DFT results

With LDA, we obtain for the point defect Si_Mo× in MoSi (space group P4/nmm) (supercell size: 32 atoms, chemical potential limit: Mo-rich) (remark: doubtful: it includes the strain energy of another functional's geometry) a defect formation enthalpy ΔH_f of 2.97 eV.